Computed values

DFT (PBEsol) predicts that Pt₄LuY₃Li₄Ge₄ in P4̄3m, #215 (remark: doubtful: two programs disagree under PBEsol) has an electron band mass of 0.51 m_0.
r2SCAN+D3(BJ) predicts that ordered Rb₀.₅Li₀.₅Br in Immm, #71 has an electron band mass of 0.38 m_0.
HSE06 hybrid DFT gives AgGaSe2 in Pna21 an electron band mass of 0.12 m_0.
DFT (PBEsol) predicts that ScLuLa₂O₆ in P6̄m2, #187 has an electron band mass of 1.01 m_0.